Crystal	Case	Method	Transition level above valence band (+1/0) [eV]	Transition level below conduction band (+1/0) [eV]
beta-Si3N4	carbon-titanium pair (C_Si–Ti_Si), total magnetic moment 1 μB for q = +1 and 0 μB for q = 0, metastable configuration at q = 0	hybrid DFT (HSE06)	1.13	4.64